Calculated properties

Within r2SCAN+D3(BJ), the (001) surface of MgTiO3 (magnesium titanium trioxide) [P-1] (10.1 Å thin film) is found to have a surface energy σ of 0.85 J m-2.

Within rVV10, CeCrS3 [Pnma] is found to have a magnetic moment of 0.74 μB per atom.

Within LDA, Ti-site La (La_{Ti}) in L12 TiIr3 (1 out of 8) is found to have a N(E) within ~0.4 eV of EF of 0.789 states/eV per atom.

Pb4S3Se [P21/m] was studied in PBEsol, where its calculated min. direct gap equals 0.179 eV.

Within MS0, neutral antisite Al on the Mg sublattice (Al_{Mg}) (next to 2 Cu and 10 Mg) in Mg14CuAl [P-6m2] (48-atom supercell) (remark: doubtful) is found to have a N(E) within ~0.4 eV of EF of 0.322 states/eV per atom.

YTiF6(001) [Fm-3m] (12.4 Å thin film) was studied in r2SCAN (remark: doubtful: the reference from which the result counts may be unsound), where its surface energy σ equals 0.42 J m-2.

Within r2SCAN, Ni7LiCu4 [Pmm2] is found to have a theoretical density of 8.586 g cm⁻³, an average nearest-neighbor distance ⟨dNN⟩ of 2.438 angstrom, a unit-cell edge length a of 2.468 angstrom, a b of 7.467 angstrom, a lattice parameter c of 7.051 angstrom and an average distance from Cu to its 12 nearest neighbors of 2.497 angstrom.

Ca2Mg25Sc18Ru9 [Pm] (well-separated dopants) was studied in r2SCAN, where its d_min(Ca–Ca) equals 5.558 angstrom.

Zr-site Sc (Sc_{Zr}) in ZrPtGa [P-62c] (1 out of 12) was studied in r2SCAN+SOC (remark: doubtful: it includes the strain energy of another functional's geometry), where its energy of substitution equals -0.23 eV.

Sr2Pt2Al3(100) [C2/m] (9.7 Å thin film) was studied in r2SCAN, where its workfunction equals 3.00 eV.

Within r2SCAN, LaNiRhSn2(100) [P4/nmm] (4.4 Å thin film) is found to have a surface energy σ of 1.08 J m-2.

O-site P (P_{O}) in AgNCO [P2_1/m] (1 out of 8) was studied in HSE06+D3(BJ) (remark: doubtful: it includes the strain energy of another functional's geometry), where its energy of substitution equals 1.77 eV.